Simulation summary

Compound  Symmetry  Case  Method  Remark  Ionization energy [eV]
PbClBr  Pnma  (110) surface, 5.9 Å film  SOGGA  -  6.60
MgPbBr4  P2/m, #10  isolated sheet, 2 layers  HISS  -  7.54
Cu2InAlS4  I-42m  (100) surface, 13.5 Å film  vdW-DF3-opt1  -  4.90
CoTeMoO6  P21212  sheet, 1 layer  r2SCAN meta-GGA  not the ground state  6.48
SrCF  C2/m, #12  (010) face, 10.2 Å film  vdW-DF3-opt1  -  4.70
MgCd4SeTe4  Cm, #8  (010) face, 6.8 Å film  HSE06 hybrid DFT  -  5.92
RbAg3Te2  C2/m, #12  (110) face, 8.7 Å film  HISS+SOC  -  4.27
LaVO3  Pnma  (100) surface, 11.0 Å film  r2SCAN meta-GGA  not the ground state  3.30
Cs4TlCl5  I4, #79  (110) face, 7.6 Å film  HSE06 hybrid DFT  -  5.69
BeZnS2  Cm, #8  (010) face, 5.4 Å film  r2SCAN+D4  -  6.52
AgInTiS3  -  (010) slab, about 8 Å thick (on the ordered crystal's own axes), with Li for the outermost In  HSE06 hybrid DFT  doubtful: this k-mesh is coarse for a metal  4.80
SbAsTe3  Pnma  sheet, 1 layer  HSE06+D3  -  5.03
MgB2C2  Pnnm, #58  (001) face, 6.9 Å film  r2SCAN meta-GGA  -  5.11
PtTe  -  (101) slab, about 14 Å thick, with S for the outermost Te  SOGGA  -  5.23
MgCdS2  Pmmn  (010) surface, 15.9 Å film  HSE06 hybrid DFT  -  5.83
YScO3  Pnma  (001) surface, 10.8 Å film  TM  -  5.58
CaAuSb  -  (10-10) film, about 8 Å thick, with Ag for the outermost Au  N12-SX  -  4.03
Ba2MgP2  Cmc2_1, #36  (100) face, 4.4 Å film  BEEF-vdW  -  2.70
Na2CrO4  I-42m, #121  (100) face, 13.8 Å film  WC  -  6.43
Ra2CaSeO6  Fm-3m  (110) surface, 5.9 Å film  HSE06 hybrid DFT  -  5.50
YHBrI  P6_3mc, #186  isolated sheet, 1 layer  mTASK  doubtful  6.45
BiInSe3  Pnma  (010) surface, 6.1 Å film  HSE12s  doubtful: the step to a band edge, which was taken from another method's bands, may not hold here  6.03
Cs2GeCl5Br  I4mm, #107  (100) face, 3.7 Å film  DFT-LDA  -  6.47
Pb2SSe  P4/nmm, #129  (110) face, 12.3 Å film  HSE03  -  4.70